crystal & symmetry & functional & result \\
\hline
TlBr2 & #52 & r²SCAN+rVV10 & energy of formation -0.71 eV per atom \\
UHfN2 & #166 & r2SCAN & mean Bader basin volume (U) 17.9 Å³; mean Bader basin volume (Hf) 10.8 Å³; mean Bader basin volume (N) 11.8 Å³ \\
AgGa4Al & #15 & r2SCAN & mean Bader basin volume (Ag) 19.3 Å³; mean Bader basin volume (Ga) 18.5 Å³; mean Bader basin volume (Al) 13.5 Å³ \\
Mg3PdCu2 & #123 & r2SCAN & mean Bader basin volume (Mg) 5.7 Å³; mean Bader basin volume (Pd) 26.6 Å³; mean Bader basin volume (Cu) 24.3 Å³ \\
YCr(BO3)2 & #148 & r²SCAN+U shifted to the HSE06 gap & onset of direct absorption at 1 per μm 5.14 eV; calculated onset above band gap 0.30 eV; onset of direct absorption at 10 per μm 5.43 eV; direct absorption at 589 nm 0.00 per μm; efficiency of an ideal solar cell 0.5 μm thick by direct absorption 0.0 % \\
Y2VZnN & P4/mmm & r2SCAN & absorption of a small sphere in water (400 to 700 nm) 18 μm²/μm³; absorption of a small sphere in water (700 to 1350 nm) 4.4 μm²/μm³ \\
Ti3IrSe6 & #148 & r2SCAN & states at the Fermi level 0.56 per eV per atom \\
CeNi5B2 & Immm & r2SCAN & unscreened plasma energy of free electrons 3.16 eV; least unscreened plasma energy over polarisations 2.39 eV; lowest plasmon 10.41 eV; plasmonic quality −ε1/ε2 at 633 nm 0.25; sunlight absorbed by an opaque piece 36 %; daylight through a 10 nm film 17 % \\
K3Ac3PuSe8 & #166 & r²SCAN+rVV10 & mean Bader charge (K) 0.81 e; mean Bader charge (Ac) 2.01 e; mean Bader charge (Pu) 1.86 e; mean Bader charge (Se) -1.29 e \\
Li4MnTaO6 & #5 & r²SCAN+U & effective density of valence states at 300 K 6.7e+19 per cm³; distance to the next valence band of its spin 1.54 eV; distance to the valence top of the other spin 1.82 eV \\
BaCuCmSe3 & #63 & r²SCAN+rVV10 & largest spin moment within a sphere 6.70 μB; best other order less best altermagnet -1.6 meV per magnetic atom \\
Ti11Rh9Pt4 & Cmmm & r2SCAN & electrons per atom (filled shells, Ti 3d) 2.8; band centre from the Fermi level (filled shells, Ti 3d) -2.37 eV; electrons per atom (filled shells, Rh 4d) 8.3; band centre from the Fermi level (filled shells, Rh 4d) -3.11 eV; electrons per atom (filled shells, Pt 5d) 8.9; band centre from the Fermi level (filled shells, Pt 5d) -4.12 eV \\